formula & symmetry & case & method & result \\
\hline
SrFe2(P2O7)2 & P-1 & at 600 K & r2SCAN+U & lattice thermal conductivity 1.6 W/(m K); isotopically pure lattice thermal conductivity 1.6 W/(m K); lattice thermal conductivity in 100 nm grains 1.5 W/(m K); lattice thermal diffusivity 0.56 mm²/s; isochoric heat capacity 2.90 MJ/(m³ K); heat capacity weighted anharmonic linewidth percent of frequency 4.9 \\
Ag2InBS4 & I-4 & at 300 K & DFT (r2SCAN) & lattice thermal conductivity 0.64 W/(m K); isotopically pure lattice thermal conductivity 0.65 W/(m K); lattice thermal conductivity in 100 nm grains 0.59 W/(m K); lattice thermal diffusivity 0.36 mm²/s; isochoric heat capacity 1.78 MJ/(m³ K); heat capacity weighted anharmonic linewidth percent of frequency 4.1 \\
infinite-layer SrCuO2 & P4/mmm & at 300 K & DFT (r2SCAN) & lattice thermal conductivity 9.9 W/(m K); isotopically pure lattice thermal conductivity 10 W/(m K); lattice thermal conductivity in 100 nm grains 7.0 W/(m K); lattice thermal diffusivity 3.7 mm²/s; isochoric heat capacity 2.71 MJ/(m³ K); heat capacity weighted anharmonic linewidth percent of frequency 2.4 \\
trigonal In2TeO6 (indium tellurate) & P321, no. 150 & T = 600 K & DFT (r2SCAN) & lattice thermal conductivity 4.1 W/(m K); isotopically pure lattice thermal conductivity 4.1 W/(m K); lattice thermal conductivity in 100 nm grains 2.9 W/(m K); lattice thermal diffusivity 1.3 mm²/s; isochoric heat capacity 3.08 MJ/(m³ K); heat capacity weighted anharmonic linewidth percent of frequency 2.6 \\
tetragonal Cu2FeSnS4 (copper iron tin sulphide) & P-42m, no. 111 & T = 300 K & DFT (r2SCAN) & lattice thermal conductivity 9.3 W/(m K); isotopically pure lattice thermal conductivity 9.5 W/(m K); lattice thermal conductivity in 100 nm grains 4.0 W/(m K); lattice thermal diffusivity 4.9 mm²/s; isochoric heat capacity 1.92 MJ/(m³ K); heat capacity weighted anharmonic linewidth percent of frequency 2.2 \\
orthorhombic MnTeO3 (manganese(II) tellurite) & Pnma, no. 62 & T = 300 K & r2SCAN+U & lattice thermal conductivity (a) 2.2 W/(m K); lattice thermal conductivity (b) 2.8 W/(m K); lattice thermal conductivity (c) 2.0 W/(m K) \\
tetragonal ordered CdTe0.5Se0.25S0.25 & I-42m, no. 121 & T = 300 K & r2SCAN+rVV10 & lattice thermal conductivity 3.3 W/(m K); isotopically pure lattice thermal conductivity 3.3 W/(m K); lattice thermal conductivity in 100 nm grains 1.7 W/(m K); lattice thermal diffusivity 2.5 mm²/s; isochoric heat capacity 1.31 MJ/(m³ K); heat capacity weighted anharmonic linewidth percent of frequency 2.8 \\
hexagonal platinum chromium oxide Pt3CrO8 & P63mc, no. 186 & T = 600 K & DFT (r2SCAN) & lattice thermal conductivity (a) 18 W/(m K); lattice thermal conductivity (b) 18 W/(m K); lattice thermal conductivity (c) 9.3 W/(m K) \\
SrNi2(PO4)2 & P-1 & at 300 K & r2SCAN+U & lattice thermal conductivity (a) 2.9 W/(m K); lattice thermal conductivity (b) 2.0 W/(m K); lattice thermal conductivity (c) 2.1 W/(m K) \\
monoclinic cesium indium sulfide CsIn5S8 & C2/m, no. 12 & T = 300 K & DFT (r2SCAN) & lattice thermal conductivity (a) 0.58 W/(m K); lattice thermal conductivity (b) 1.1 W/(m K); lattice thermal conductivity (c) 0.57 W/(m K) \\
tetragonal Zr3Ni4Sb2As2 & I-42m, no. 121 & T = 600 K & DFT (r2SCAN) & lattice thermal conductivity 3.4 W/(m K); isotopically pure lattice thermal conductivity 3.5 W/(m K); lattice thermal conductivity in 100 nm grains 2.6 W/(m K); lattice thermal diffusivity 1.6 mm²/s; isochoric heat capacity 2.17 MJ/(m³ K); heat capacity weighted anharmonic linewidth percent of frequency 1.5 \\
monoclinic erbium silver tungsten oxide ErAgW2O8 & C2/m, no. 12 & T = 300 K & DFT (r2SCAN) & lattice thermal conductivity 1.4 W/(m K); isotopically pure lattice thermal conductivity 1.4 W/(m K); lattice thermal conductivity in 100 nm grains 1.3 W/(m K); lattice thermal diffusivity 0.57 mm²/s; isochoric heat capacity 2.52 MJ/(m³ K); heat capacity weighted anharmonic linewidth percent of frequency 3.3 \\